LDA gives cubic CdS (space group F-43m, cubic) (at 2 GPa) a computed energy gap of 0.99 eV. Measurements on CdS (cubic, F-43m) at ambient pressure find a band gap of 2.41 eV.